We ran B2GP-PLYP-D3(BJ)//ωB97X-D3(BJ) on dissociative electron attachment to gas-phase SnH3(OH) producing SnH3⁻ and OH (remark: not checked against measurements) and found that its thermodynamic threshold energy at 0 K is 2.02 eV.

We ran r2SCAN-D4//ωB97X-D3(BJ) on the gas-phase dissociative electron attachment e⁻ + AsCl2(SMe) → AsCl2⁻ + SMe (remark: not checked against measurements; a ground state's spin is unsure) and found that its thermodynamic threshold energy at 0 K is 0.81 eV.

We ran B2GP-PLYP-D3(BJ)//ωB97X-D3(BJ) on the gas-phase dissociative ionization e⁻ + Mg(iPr)Cl → MgCl⁺ + iPr + 2 e⁻ (remark: not checked against measurements) and found that its thermodynamic threshold energy at 0 K is 9.87 eV.

When the reaction SnF4(C2H4)(g) + e⁻ → SnF4⁺(g) + C2H4(g) + 2e⁻ is calculated with ωB97M-V//ωB97X-D3(BJ) (remark: not checked against measurements), the thermodynamic threshold energy at 0 K is 14.39 eV.

We ran r2SCAN-D4//ωB97X-D3(BJ) on the appearance of Cl⁺ from gaseous IrH2Cl2 under electron impact (co-products: IrH2Cl + 2 e⁻) (remark: not checked against measurements) and found that its thermodynamic threshold energy at 0 K is 16.71 eV.

We ran PBE0-D3(BJ)//ωB97X-D3(BJ) on the gas-phase dissociative electron attachment e⁻ + MoO2(NMe2) → MoO(NMe2) + O⁻ (remark: not checked against measurements) and found that its thermodynamic threshold energy at 0 K is 5.07 eV.

When the gas-phase ion-pair formation e⁻ + MoO2Cl2 → MoO2Cl⁺ + Cl⁻ + e⁻ is calculated with r2SCAN-D4//ωB97X-D3(BJ) (remark: not checked against measurements), the thermodynamic threshold energy at 0 K is 10.04 eV.

When the gas-phase dissociative electron attachment e⁻ + SiBr2 → SiBr⁻ + Br is calculated with ωB97M-V//ωB97X-D3(BJ) (remark: not checked against measurements), the thermodynamic threshold energy at 0 K is 2.46 eV.

We ran PBE0-D3(BJ)//ωB97X-D3(BJ) on the gas-phase ion-pair formation e⁻ + BH2(OH) → BH2⁺ + OH⁻ + e⁻ (remark: not checked against measurements) and found that its thermodynamic threshold energy at 0 K is 13.19 eV.

When the reaction Si(NH3)(g) + e⁻ → Si⁻(g) + NH3(g) is calculated with PBE0-D3(BJ)//ωB97X-D3(BJ) (remark: not checked against measurements), the thermodynamic threshold energy at 0 K is -0.36 eV.

When the gas-phase dissociative electron attachment e⁻ + Ge(OH)3 → Ge(OH)2 + OH⁻ is calculated with B2GP-PLYP-D3(BJ)//ωB97X-D3(BJ) (remark: not checked against measurements), the thermodynamic threshold energy at 0 K is 0.33 eV.

We ran CCSD(T)//ωB97X-D3(BJ) on gas-phase negative ion formation via e⁻ + BCl2(NCO) → BCl(NCO) + Cl⁻ (remark: not checked against measurements) and found that its thermodynamic threshold energy at 0 K is 1.54 eV.